DFT results

r2SCAN + T-matrix predicts that a substitutional W impurity at the C site in 3C-silicon carbide (charge state +4, W relaxed off-center, resembling an interstitial–vacancy pair) (remark: not checked against measurements; the defect's scattering is probably a little low; a charged defect's resonance can depend on the cell's size) has a lowest resonant phonon-scattering frequency (sharp or broad, from the scattering phase shifts) of 2.8 THz.
r2SCAN + T-matrix predicts that interstitial Ta in wurtzite AlN (P63mc) (charge +5) (remark: not checked against measurements; the defect's scattering is probably a little low; a charged defect's resonance can depend on the cell's size) has a lowest resonant phonon-scattering frequency (sharp or broad, from the scattering phase shifts) of 2.7 THz.